First-principles data

Si6GeSn5 (P3m1) by GFN1-xTB (tight binding) (remark: without LO-TO splitting) → maximum zone-center phonon frequency (no LO-TO splitting) 437 cm-1
NaCl-type BiSc by PET-OMAD-S (machine-learned potential) (remark: without LO-TO splitting) → maximum zone-center phonon frequency (no LO-TO splitting) 194 cm-1
simple cubic Sb by LAK → D(E) averaged from about 0.2 eV below to about 0.2 eV above EF 0.481 states/eV per atom, avg. Fermi velocity vF 15.83 10⁵ m/s
GaLuO₃ (P6₃/mmc, #194) by vdW-DF2 → volume per atom 13.1 A^3/atom
Zr₂VCN₂ (P3m1, #156) by GGA-PBE → formation energy from the elements -1.24 eV atom⁻¹
KH (Fm-3m) by HSE → computed energy band gap 4.25 eV
hexagonal Li₃Sb by rSCAN → conduction-band effective mass 0.29 m_e
CsCNTe (Pnma, #62) by MACE-MPA-0 (machine-learned potential) (remark: doubtful: it relaxed to a cell whose proportions differ from the given one's by over 8%) → volume per atom 35.1 A^3/atom